DFT results

LAK on r²SCAN geometries run on amorphous In-Ga-O with In:Ga = 2:1, In atom (bonded to 7 O at 2.07 to 2.46 Å), defect-free, melt-quenched sample 2 (remark: such values missed their lab check, which had only other elements; a learned potential made the glass) finished: quadrupole coupling C_Q of ¹¹⁵In = -288 MHz
r2SCAN run on In-Ga-Zn oxide (amorphous, 3:1:2 metal atomic ratio), In atom (bonded to 6 O; 2.29 Å from the defect) at an O vacancy (charge +2; the missing O was bonded to 2 In and 1 Zn; nearest metals Zn at 2.0 Å, In at 2.3 Å, In at 2.6 Å, Ga at 3.2 Å and Zn at 3.3 Å) (remark: such values missed their lab check, which had only other elements; a learned potential made the glass; the sign means little, as η is near 1) finished: quadrupole coupling C_Q of ¹¹⁵In = 169 MHz, field-gradient asymmetry η = 0.91
r2SCAN run on non-crystalline In2O3, In atom (bonded to 4 O; to 5 O without the defect; 2.75 Å from the defect) at an O vacancy holding two H (charge +2; as one H on metal and a hydroxyl; the missing O was bonded to 4 In; nearest metals In at 2.0 Å, In at 2.1 Å, In at 2.7 Å, In at 2.8 Å and In at 3.8 Å) (remark: such values missed their lab check, which had only other elements; a learned potential made the glass) finished: quadrupole coupling C_Q of ¹¹⁵In = 255 MHz, field-gradient asymmetry η = 0.89
r²SCAN with semicore states run on amorphous InGaZnO4 of low density (5.53 g/cm³), In atom (bonded to 6 O at 2.08 to 2.28 Å), defect-free, quenched sample 2 (remark: such values missed their lab check, which had only other elements; a learned potential made the glass; the sign means little, as η is near 1) finished: quadrupole coupling C_Q of ¹¹⁵In = -175 MHz
r²SCAN with semicore states run on In-Ga-Zn oxide (amorphous, 4:2:3 metal atomic ratio), In atom (bonded to 6 O at 2.11 to 2.31 Å), defect-free, melt-quenched sample 3 (remark: such values missed their lab check, which had only other elements; a learned potential made the glass) finished: quadrupole coupling C_Q of ¹¹⁵In = 170 MHz
HSE06 on r²SCAN geometries run on In-Ga-Zn oxide (amorphous, 4:1:1 metal atomic ratio), In atom (bonded to 5 O and 1 H; to 6 O without the defect; 2.07 Å from the defect) at an O vacancy holding one H (charge -1; as H on metal; the missing O was bonded to 3 In and 1 Zn; nearest metals Zn at 1.6 Å, In at 2.1 Å, In at 2.2 Å, In at 3.6 Å and In at 3.7 Å) (remark: such values missed their lab check, which had only other elements; a learned potential made the glass; it may ionize in a larger cell; metals trap two of the electrons, and in HSE06 such forms are almost never as stable as charge +1; includes a lasting rearrangement of the glass) finished: quadrupole coupling C_Q of ¹¹⁵In = -141 MHz
HSE06 on r²SCAN geometries run on In-Ga-Zn oxide (amorphous, 2:1:1 metal atomic ratio), In atom (bonded to 6 O; 3.14 Å from the defect) at interstitial H (charge -1; as H on metal; nearest metals Zn at 1.7 Å, Zn at 1.8 Å, In at 2.1 Å, In at 3.1 Å and In at 3.3 Å) (remark: such values missed their lab check, which had only other elements; a learned potential made the glass; usually not the lowest form at this charge; the sign means little, as η is near 1) finished: quadrupole coupling C_Q of ¹¹⁵In = 149 MHz
r2SCAN run on amorphous In-Ga-Zn oxide (In:Ga:Zn = 10:1:1), In atom (with a share of the trapped electrons; neighbours O at 2.05, 2.10, 2.16 and 2.28 Å; nearest metal In at 2.77 Å; 5.5 Å from the defect) at interstitial H (charge -1; as a hydroxyl; nearest metals In at 2.5 Å, In at 2.6 Å, In at 2.8 Å, In at 2.8 Å and Zn at 3.4 Å) (remark: such values missed their lab check, which had only other elements; a learned potential made the glass; it may ionize in a larger cell; metals trap two of the electrons, and in HSE06 such forms are almost never as stable as charge +1) finished: quadrupole coupling C_Q of ¹¹⁵In = -131 MHz, field-gradient asymmetry η = 0.33
r2SCAN run on amorphous In-Ga-O with In:Ga = 1:5, In atom (bonded to 5 O; 3.53 Å from the defect) at an O vacancy (charge +2; the missing O was bonded to 4 Ga; nearest metals Ga at 2.2 Å, Ga at 2.2 Å, Ga at 2.5 Å, Ga at 2.7 Å and Ga at 3.5 Å) (remark: such values missed their lab check, which had only other elements; a learned potential made the glass) finished: quadrupole coupling C_Q of ¹¹⁵In = 283 MHz, field-gradient asymmetry η = 0.41
r2SCAN run on In-Ga-Zn oxide (amorphous, 1:2:1 metal atomic ratio), In atom (bonded to 6 O; 3.93 Å from the defect) at interstitial H (charge -1; as H on metal; nearest metals In at 1.8 Å, Ga at 2.2 Å, Ga at 2.7 Å, Zn at 3.1 Å and In at 3.1 Å) (remark: such values missed their lab check, which had only other elements; a learned potential made the glass; usually not the lowest form at this charge) finished: quadrupole coupling C_Q of ¹¹⁵In = 226 MHz, field-gradient asymmetry η = 0.30
r²SCAN with semicore states run on In-Ga-Zn oxide (amorphous, 2:2:1 metal atomic ratio), In atom (bonded to 5 O at 2.04 to 2.33 Å), defect-free, melt-quenched sample 6 (remark: such values missed their lab check, which had only other elements; a learned potential made the glass) finished: quadrupole coupling C_Q of ¹¹⁵In = -257 MHz
r2SCAN run on amorphous In-Zn-O with In:Zn = 1:1, In atom (bonded to 6 O; 3.50 Å from the defect) at an O vacancy (charge +2; the missing O was bonded to 3 In and 1 Zn; nearest metals In at 2.1 Å, Zn at 2.5 Å, In at 2.6 Å, In at 2.6 Å and In at 3.5 Å) (remark: such values missed their lab check, which had only other elements; a learned potential made the glass; includes a lasting rearrangement of the glass) finished: quadrupole coupling C_Q of ¹¹⁵In = -210 MHz, field-gradient asymmetry η = 0.21